[r2SCAN+rVV10] Sn₂TlSe₃ (space group No. 71): modulus of rigidity = 17 GPa, elastic modulus (E) = 46 GPa